DFT results

perovskite MgNaF3 (Pnma, #62), +4.5% [100] uniaxial strain, lateral dimensions fixed by PBE+D3 -> energy relative to the unstrained cell 9.256 meV/atom, uniaxial stress, positive in tension 5.433 GPa
Ag4CuInSn2 (Pm), -3% biaxial strain in the (010) plane by r2SCAN meta-GGA (remark: doubtful) -> energy relative to the unstrained cell 9.819 meV/atom
TiO2 (P3121, #152), +1.5% uniaxial deformation along [0001] by Buckingham (force field) -> energy relative to the unstrained cell 0.351 meV/atom, uniaxial stress, positive in tension 0.351 GPa
NbHf2N3 (P-3m1, #164), +3% uniaxial deformation along [0001] by DFT (PBEsol) (remark: doubtful) -> energy relative to the unstrained cell 10.05 meV/atom